Calculated properties

| compound | space group | case | theory | result |
|---|---|---|---|---|
| Sn₂LaGe₂ | P3̄m1 | - | DFT (PBEsol) | formation enthalpy -0.34 eV atom⁻¹ |
| In₃CuBa | Pm3̄m | - | DFT (PBEsol) | average volume per atom 27.0 A^3/atom |
| CrNiP | P-62m | - | DFT (r2SCAN) | density 6.566 g/cm3; mean NN distance 2.308 Å; unit-cell edge length a 5.953 Å; lattice parameter c 3.502 Å; mean distance d_avg of the 11 nearest atoms from the Cr site 2.617 Å |
| AgAu₂Ni | Cm | - | DFT (PBEsol) | bulk elastic modulus 166 GPa |
| In₂Hg₂Sr | I4/mmm | - | HSE12s | average volume per atom 27.5 A^3/atom |
| WYN₃ | R3c | P = 2.5 GPa | DFT (r2SCAN) | average volume per atom 12.1 A^3/atom |
| Zn₂ZrMg | Amm2 | - | DFT (r2SCAN) | formation enthalpy -0.18 eV atom⁻¹ |
| CoB | Pnma | - | PBEsol+DMFT | largest long-lived d-shell local moment in the paramagnetic state 0.057 μB; largest unscreened (instantaneous) d-shell local moment 1.404 μB; quasi-particle mass in units of the bare band mass 1.285 |